| Compound | System | Functional | Remark | Result |
|---|---|---|---|---|
| a free-standing (001) film of 8 cation layers cut from polar orthorhombic (Pca21) ZrO2 | polar axis c, with 1 × (OH⁻ added on the positive face and H⁺ added on the negative face) per 27 Å² cell | r2SCAN+rVV10 | not checked against measurements | effective coordination number in cation layer 7 (counted from the polarization's positive face) 6.6; effective coordination number in cation layer 8 (counted from the polarization's positive face) 5.7 |
| a free-standing (101) film of 8 cation layers cut from polar orthorhombic (Pca21) Hf0.5Zr0.5O2 | polar axis c, Hf and Zr in alternate planes, in-plane lattice relaxed, with areas as cut, bare, faces named by its polarization as cut | r2SCAN+rVV10 | not checked against measurements; the film left that phase as it relaxed, and what it became depends on the search | effective coordination number in cation layer 7 (counted from the polarization's positive face) 6.9; effective coordination number in cation layer 8 (counted from the polarization's positive face) 5.1 |
| antipolar Pbca HfO2 (210) slab in vacuum (7 cation layers) | indices in the a, b, c = 10.0, 5.2, 5.0 Å setting, adsorbate-free | r2SCAN+rVV10 | not checked against measurements | effective coordination number in cation layer 7 (counted from the face with the higher vacuum level) 5.3 |